According to CHGNet 0.3.0 (machine-learned potential), Hf2TiN3 [P-3m1] (-4.5% biaxial strain in the (0001) plane, other dimensions held) has a strain energy per atom of 71.07 meV atom⁻¹ and a mean biaxial stress (tension positive) of -25.22 GPa.
At the MACE-MPA-0 (machine-learned potential) level, PtCu2Al3 [P4/mmm] (+1.12% shear strain between [001] and [100]) shows a strain energy per atom of 0.416 meV atom⁻¹ and a τ_shear of 0.867 GPa.